Calculated properties

gas-phase formation of SiH3SiHI2 and H2 from SiH2I2 and SiH4 by silylation by transition-state theory with Eckart tunneling on PW6B95-D3(BJ)//ωB97X-D3(BJ) (remark: not checked against measurements) → log₁₀ of the rate coefficient in cm³ molecule⁻¹ s⁻¹ at 100 °C in the high-pressure limit -48.3, log₁₀ of the rate coefficient in cm³ molecule⁻¹ s⁻¹ at 200 °C in the high-pressure limit -40.9, log₁₀ of the rate coefficient in cm³ molecule⁻¹ s⁻¹ at 300 °C in the high-pressure limit -36.0, log₁₀ of the rate coefficient in cm³ molecule⁻¹ s⁻¹ at 400 °C in the high-pressure limit -32.5
a rearranged form of amorphous HfO2 with F, after adsorbing 0.8 HF per nm², 1.20 nm² cell by r2SCAN+rVV10 (remark: one patch of a glass that a learned potential made) → number of back bonds broken in the simulation cell 0.0
reaction MoCp(CO)2(NO)(g) + 3 HCOOH(g) → Mo(s) + HCN(g) + 9 CO(g) + 5 H2(g) by optB88-vdW//rev-vdW-DF2 (remark: this method missed its lab check, putting depositions too far uphill) → ΔE_elec of reaction 9.64 eV, ΔG at 200 °C with each gas at 1 bar 0.65 eV, ΔG at 300 °C with each gas at 1 bar -0.91 eV, ΔG at 400 °C with each gas at 1 bar -2.47 eV
gas-phase reaction [MoI5]2 → 2 MoI5 by ωB97M-V//PBE0-D3(BJ) (remark: not checked against measurements; spin-contaminated; a ground state's spin is unsure) → ΔH_diss at 298 K 41.4 kJ/mol, reaction Gibbs energy, ΔrG, at T = 298 K and p = 1 bar -18 kJ/mol, reaction Gibbs energy, ΔrG, at T = 500 K and p = 1 bar -63 kJ/mol, reaction Gibbs energy, ΔrG, at T = 700 K and p = 1 bar -109 kJ/mol
Cl/Ru(0001) with 7.9 Cl atoms nm⁻² adsorbed on the originally clean surface, 0.76 nm^2 surface supercell by r2SCAN+rVV10 → mean net atomic charge (Bader) of added Cl with 2 Ru neighbors -0.46 e, average Cl–Ru bond length of added Cl bonded to 2 Ru 2.447 angstrom
β-Si3N4(0001) with 6.0 NH2 and 6.0 NH per nm², recoil ejection of H from the surface, kick along the outward normal to the H atom, which has 1 H-N bond to the surface and is outermost, 1.50 nm² cell at 0 K by r2SCAN molecular dynamics (remark: not checked against measurements) → recoil ejection threshold 5.12 eV, threshold recoil energy / frozen-atom removal energy 1.05
a-InGaZnO (In:Ga:Zn = 4:2:3), O atom (neighbours In at 2.11 Å (which has 5 O), In at 2.14 Å (6 O), In at 2.18 Å (5 O); 2.56 Å from the defect) at an O vacancy (charge +2; the missing O was bonded to 1 In, 2 Ga and 1 Zn; nearest metals In at 2.2 Å, Ga at 2.2 Å, Ga at 2.4 Å, Zn at 3.1 Å and Ga at 3.2 Å) by HSE06 on r2SCAN geometries (remark: such values missed their lab check; a learned potential made the glass; the structure isn't a minimum in HSE06) → ¹⁷O quadrupolar coupling constant C_Q 5.07 MHz, quadrupole asymmetry parameter η 0.47
isolated neutral Al–Tc atom pair, lowest electronic state found, relative to the separated-atom limit by scalar-relativistic Hartree-Fock (remark: not checked against measurements) → V(r = 0.5 Å) 1086.0 eV, V(r = 0.6 Å) 612.7 eV, V(r = 0.7 Å) 374.9 eV, V(r = 0.8 Å) 242.4 eV, V(r = 0.9 Å) 158.7 eV, V(r = 1 Å) 103.4 eV